* reaction Ti(N(CH3)2)2Cl2* → Ti(N(CH3)2)Cl2* + N(CH3)2* on Al-terminated Al3Ti(110) precovered with 2.9 CH3CH(CH2)CH3 per nm², simulation cell of 1.4 nm² in the surface plane: harmonic transition-state theory on optB88-vdW//rev-vdW-DF2 (remark: the same calculation in rev-vdW-DF2 missed its lab check on clean surfaces' barriers; the layer rearranges into a higher form than its reference, and a lower one may exist; the search may have missed a lower arrangement of the layer; may be too fast, as any rise to the separated fragments isn't counted) 200 °C forward rate constant, log10(k/s⁻¹) 6.1, 300 °C forward rate constant, log10(k/s⁻¹) 7.5, 400 °C forward rate constant, log10(k/s⁻¹) 8.4, log10 of the reactive sticking probability at 300 °C, assuming no blocking by the layer -5.2
* S segregated to the Σ3 (111)[1-10] symmetric tilt GB in body-centred cubic W, interstitial segregant, 5.75 atoms/nm² of boundary: r2SCAN meta-GGA (remark: the solute changed the boundary's structure) min. S-W interatomic distance, d_min 2.36 Å, Bader partial charge on the S solute -1.30 e, expansion normal to the boundary relative to the clean boundary 0.58 Å